monoclinic HfO₂, interstitial molybdenum atom, spin-polarized, total moment 2 μB at charge state +4 and 1 μB at charge state +3 / HISS (remark: the spin is unsure; an unsure charge correction; such values missed their lab check) / vertical luminescence energy for conduction-band electron capture, initial defect charge +4 3.21 eV / vertical photoionisation energy for electron release from charge state +3 5.05 eV